Computed values

According to DFT (PBEsol), CaNi3Al2 (P6/mmm) has a (ρλ)_ab of 36.04 10⁻¹⁶ Ω m², a product of resistivity and electron mean free path along the c direction of 6.596 10⁻¹⁶ Ω m², a Poisson's ratio νH in the Hill approximation of 0.246, a longitudinal acoustic velocity (polycrystalline average) of 6.434 km/s, a shear sound speed (polycrystalline) of 3.734 km/s and an elastic Debye temperature θD of 503.5 K. According to DFT (PBEsol), ordered Mg0.8Zn0.2Se (#119) has a harmonic mean of the directional hole effective masses of 0.493 m₀, an isotropic shear modulus μ (Hill approximation) of 16.81 GPa, an E_Hill of 45.40 GPa, a single-crystal elastic constant C11 of 79.20 GPa and a single-crystal elastic constant C12 of 27.71 GPa.